DFT results

amorphous Al$_{2}$O$_{3}$ film surface with an areal OH density of 7.2/nm², Mo(CO)6 adsorbed on a full inhibitor layer of acetylacetone (enol) (bound by Hacac + OH* → C5H7O2* + H2O; 3.6 per nm²), less one molecule per cell,, cell footprint 1.11 nm², gas pressure set to 10 Pa; transition-state theory on rev-vdW-DF2//r²SCAN+rVV10 (remark: not checked against measurements; one patch of a glass that a learned potential made; the slab has a lower form; with estimated vibrations); log10 of the equilibrium fractional coverage by the intact molecule, ignoring reactions (250 °C): -9.7
pristine Co(0001), tetrakis(dimethylamido)hafnium adsorbed on a full inhibitor layer of butanethiol (bound by BuSH → C4H9S* + ½ H2; 6.1 per nm²), cell footprint 1.47 nm², gas pressure set to 10 Pa; transition-state theory on r²SCAN+rVV10 (remark: not checked against measurements; with estimated vibrations); log10 of the equilibrium fractional coverage by the intact molecule, ignoring reactions (250 °C): -11.1